crystal, space group, functional, remark, net moment [μB per atom]
Ba1 Mn2 S1 Te2, "Pmmn, no. 59", r2SCAN+rVV10, -, 0.00
Cs4Sb2IBr2Cl9, I-4m2, DFT-r2SCAN, -, 0.00
Mn2 Na2 O7 Si2, "P2_1/c, no. 14", r2SCAN+U, -, 0.00
As3 Cr2 In1, "P-6m2, no. 187", r2SCAN+rVV10, -, 0.00
Mg1 Mn3 O4, "P-43m, no. 215", DFT-HSE06, -, 0.00
Mg1 Sb2 Si1 Te6, "Pnma, no. 62", r2SCAN+rVV10, -, 0.00
Be2 Mn1 Nb1, "R-3m, no. 166", DFT-PBEsol, -, 0.00
Nb2SeO6, C2, r2SCAN+rVV10, -, 0.00
Cd1 Mn2 Zn1, "Fm-3m, no. 225", DFT-r2SCAN, -, 0.00
As2 Bi1 Mg3 P1, "P3m1, no. 156", r2SCAN+rVV10, -, 0.00
Al1 Ca2 W1, "P4/nmm, no. 129", DFT-r2SCAN, -, 0.00
In2Te3, P61, r2SCAN+rVV10, -, 0.00
Ag2 O9 S2 V1, "Cc, no. 9", r2SCAN+U+rVV10, the magnetic order is undecided, 0.07
Cr2 Fe3 Mn3 O18 Sc4, "P31m, no. 157", r2SCAN+U, -, 0.17
Ag2 O5 Zn2, "P1, no. 1", DFT-r2SCAN, -, 0.00
B3 K2 Na3, "Pmmm, no. 47", DFT-r2SCAN, -, 0.00
As1 In5 P4, "R3m, no. 160", r2SCAN+rVV10, -, 0.00
ZrWOs, Imma, DFT-r2SCAN, -, 0.00
LuSc3O6, Ibca, DFT-r2SCAN, -, 0.00
Mo1 O6 P2, "P2_1/m, no. 11", DFT-r2SCAN, -, 0.00
HfTa2W4, R3, DFT-r2SCAN, -, 0.00
Al1 Ge3 N5, "C2/m, no. 12", DFT-HSE06, -, 0.00
C2 F4 O4 S1, "P2_1/c, no. 14", r2SCAN+rVV10, -, 0.00
C1 Cr1 Ti3, "Pm-3m, no. 221", DFT-r2SCAN, -, 0.68